Task: estimate the r2SCAN result for Ga2Al2N3P (P3m1) (+1.6% biaxial strain in the (0001) plane, other dimensions held).
Answer: theoretical Eg 0.00 eV

Q: What does evGW0@PBEsol give for Ca2ZrSnN4 (P2/m) (pressure: 4 GPa)?
A: The theoretical Eg is 2.17 eV.

Q: What does DD-PBE0 give for RbGeSbBr6 (P312) (+2% [0001] uniaxial strain, lateral dimensions fixed)?
A: The theoretical Eg is 4.22 eV.

Task: estimate the PBEsol result for Mg2RuIn (Imm2).
Answer: theoretical Eg 0.00 eV

Task: estimate the r2SCANh result for KLiZnTe2 (I-4m2).
Answer: theoretical Eg 2.54 eV

Q: What does HISS give for BeCd3O4 (I-42m) (at the lattice parameters of BeZn3O4)?
A: The theoretical Eg is 2.77 eV.

Q: What does DSH give for Au2Ga2Se3S (Pm) (at the lattice parameters of Au2Al2Se3S)?
A: The theoretical Eg is 2.23 eV.

Q: What does rVV10 give for TeSe3O8 (Ama2) (-3% [010] uniaxial strain, lateral dimensions fixed)?
A: The theoretical Eg is 2.71 eV.

Q: What does HSE06+D3 give for gamma-H4NBr (uniaxial strain ∥ [100]: +1.5%)?
A: The theoretical Eg is 5.63 eV.

Task: estimate the HISS result for RbAgAu2Se2 (C2/m).
Answer: theoretical Eg 2.28 eV

Task: estimate the r2SCAN+SOC result for Ca2ZnNAs (P21/m).
Answer: theoretical Eg 1.02 eV

Task: estimate the HSE06+D3(BJ) result for Pt3SeS3Te2 (P3m1).
Answer: theoretical Eg 0.00 eV

Q: What does PBEsol+DMFT give for HfZr2Ta3Mn6 (Cmmm)?
A: The theoretical Eg is 0.00 eV.

Task: estimate the LDA result for TiSi2C3 (P3m1) (pressure: 15 GPa).
Answer: theoretical Eg 0.97 eV

Q: What does HSE06 give for LaSi2Al2 (I4/mmm) (on the lattice of LaGa2Al2)?
A: The theoretical Eg is 0.00 eV.

Task: estimate the HSE06 result for CaLa2Cd3 (P4/mmm).
Answer: theoretical Eg 0.00 eV